Calculated properties

1. Ge2SiSe6 [Ibam, orthorhombic]: r²SCAN+rVV10 density 4.39 g/cm³, energy above competing phases 52 meV/atom, cohesive energy 3.56 eV/atom
2. ZnTe [P6222]: r²SCAN+rVV10 magnetic moment 0.00 μB/atom
3. orthorhombic KH2AsO4: r²SCAN+rVV10 volume 12.7 Å³/atom
4. YMoC2 [Pnma, orthorhombic]: r2SCAN meta-GGA (remark: with most of the surface rearranged) elongation of the equilibrium shape 1.03, flatness of the equilibrium shape 1.05, share of the equilibrium shape on its main form of face 54 %, mean surface energy of the equilibrium shape 1.72 J/m², formation energy of a 5 nm particle -0.181 eV per atom, sphericity of the equilibrium shape 0.93